According to r²SCAN+DMFT at 600 K with no U on the anions, VWO4 [P2/c, No. 13] (double counting: following, bands: r2scan, kelvin: 600, wavelength: 633) has a DMFT solar absorptance of an insulating film 200 nm thick of 39 %.